Calculated properties

[PET-OMat-S (machine-learned potential)] Mn5Pt (space group C2/m): lowest optical phonon at the zone centre (negative if imaginary) = 120.1 cm⁻¹
[OFR2] Ir7Pb6Y4 (space group Im-3m): density of states within about 0.4 eV of the Fermi level = 0.408 states/eV per atom
[r²SCAN] AlCNbTi (space group P-3m1), P-3m1-type order, 17% pairs of dissimilar atoms: volume = 14.2 Å³ per atom
[M06-2X] 2H-CuO2Sc (space group P63/mmc), uniaxial [0001] strain of -0.75% (remark: doubtful: the step to a band edge, which was taken from another method's bands, may not hold here): calculated band gap = 6.96 eV [experimental value: unstrained CuO2Sc (phase not stated): band gap = 3.5 eV]